Simulation summary

Compound, Space group, System, Theory, Remark, Result
cubic indium phosphide InP, F-43m, "30-degree Shockley partial, Burgers vector 1/6⟨112⟩, line along ⟨110⟩, glide plane (111), core structure: glide set, unreconstructed, dipole array with cores 20 Å apart", dielectric-dependent r2SCAN hybrid on r2SCAN geometries, "not checked against measurements; the cell has little or no gap, so it may not be converged", "total energy per unit length of dislocation line, E_core + Eel + ESF, In/P core average 0.430 eV/Å"
cubic indium arsenide InAs, F-43m, "90-degree Shockley partial, Burgers vector 1/6⟨112⟩, line along ⟨110⟩, glide plane (111), core structure: glide set, with the single-period reconstruction, dipole array with cores 21 Å apart", HSE06 on r2SCAN geometries, "not checked against measurements; a filled level lies in the conduction band, which a lone core would probably empty; an electronic state is unsure", "total energy per unit length of dislocation line, E_core + Eel + ESF, As/In core average 0.475 eV/Å"
cubic Si, Fd-3m, "90-degree Shockley partial, Burgers vector 1/6⟨112⟩, line along ⟨110⟩, glide plane (111), core structure: glide set, with the double-period reconstruction, dipole array with cores 19 Å apart", dielectric-dependent r2SCAN hybrid on r2SCAN geometries, not checked against measurements, E_core + Eel + ESF per unit length of dislocation 0.554 eV/Å
Ni, Fm-3m, "1/2⟨110⟩ 60° dislocation, Burgers vector 1/2⟨110⟩, line along ⟨110⟩, glide plane (111), dipole array with cores 21 Å apart", r2SCAN on RPBE geometries, not checked against measurements, E/L (core + elastic) 0.917 eV/Å
CdTe, F-43m, "90° Shockley partial, Burgers vector 1/6⟨112⟩, line along ⟨110⟩, glide plane (111), lowest core structure found, dipole array with cores 21 Å apart", dielectric-dependent r2SCAN hybrid on r2SCAN geometries, "not checked against measurements; the cell has little or no gap, so it may not be converged; a split core, whose energy depends on the cell", "total energy per unit length of dislocation line, E_core + Eel + ESF, Cd/Te core average 0.355 eV/Å"
cubic Ta, Im-3m, "mixed-character (71°) 1/2⟨111⟩ dislocation, b ∥ ⟨111⟩ with b = 1/2⟨111⟩, ξ ∥ ⟨111⟩, (110) glide plane, periodic array of dipoles with cores spaced 23 Å", r2SCAN on PBEsol geometries, not checked against measurements, E/L (core + elastic) 1.102 eV/Å
Ge, Fd-3m, "perfect 60° dislocation, Burgers vector 1/2⟨110⟩, line along ⟨110⟩, glide plane (111), core structure: glide set, with a 5/7 ring and a single period, dipole array with cores 20 Å apart", dielectric-dependent r2SCAN hybrid on r2SCAN geometries, "not checked against measurements; the cell has little or no gap, so it may not be converged", E/L (core + elastic) 1.051 eV/Å
cubic gallium antimonide GaSb, F-43m, "90-degree Shockley partial, Burgers vector 1/6⟨112⟩, line along ⟨110⟩, glide plane (111), core structure: glide set, with the double-period reconstruction, dipole array with cores 21 Å apart", dielectric-dependent r2SCAN hybrid on r2SCAN geometries, not checked against measurements, "total energy per unit length of dislocation line, E_core + Eel + ESF, Ga/Sb core average 0.436 eV/Å"
Zr, P63/mmc, "prismatic ⟨a⟩ edge dislocation, Burgers vector 1/3⟨11-20⟩, line along [0001], glide plane (1-100), dipole array with cores 25 Å apart", r2SCAN on PBEsol geometries, not checked against measurements, E/L (core + elastic) 0.756 eV/Å
hexagonal Co, P63/mmc, "{10-10}⟨11-20⟩ edge dislocation, 1/3⟨11-20⟩ dislocation on (1-100), line parallel to [0001], dipole separation 20 Å under periodic boundary conditions", r2SCAN on RPBE geometries, not checked against measurements; this method wrongly puts fcc cobalt below hcp, E/L (core + elastic) 0.873 eV/Å
hexagonal Ti, P63/mmc, "{10-10}⟨11-20⟩ edge dislocation, 1/3⟨11-20⟩ dislocation on (1-100), line parallel to [0001], dipole separation 23 Å under periodic boundary conditions", DFT-PBEsol, not checked against measurements, "E/L (core + elastic) 0.660 eV/Å; pre-logarithmic factor of the dislocation elastic energy 0.215 eV/Å; excess volume per unit length, ΔV/L 1.4 Å³/Å"
cubic C, Fd-3m, "30-degree Shockley partial, Burgers vector 1/6⟨112⟩, line along ⟨110⟩, glide plane (111), core structure: glide set, with its core atoms paired along the line, dipole array with cores 11 Å apart", dielectric-dependent r2SCAN hybrid on r2SCAN geometries, not checked against measurements, E_core + Eel + ESF per unit length of dislocation 1.631 eV/Å